First-principles data

Calculations on Mo$_3$Pt$_2$N (P4$_1$32) with MACE-MPA-0 (machine-learned potential) yield a formation energy per atom of -0.38 eV atom⁻¹.